First-principles data

Formula	Symmetry	Case	Functional	Calculated band gap [eV]
InSbTe3	Immm	at 4 GPa	SCAN	0.0
Ag-Au-Cd-Bi compound AgAuCd₂Bi₂	#160	-	PBE	0.0
AlGaPAs	#26	external pressure of 1.5 GPa	PBE+D3	1.1
MoReP₂Cl₂	#8	-3% (100) biaxial strain	PBE	0.0
WNbS₂Te₂	#187	-	PBE+D3(BJ)	0.0
lanthanum yttrium lutetium oxide LaY₂LuO₆	#156	under uniaxial strain of +3% in the [0001] direction	HSE06@PBE	5.9
tetragonal PbTiO3	P4mm	-	GW (G0W0@LDA)	3.2
HfZrS4	-	sheet, +1% uniaxial strain in its plane, at right angles to a shortest lattice vector	PBE0@PBE	2.9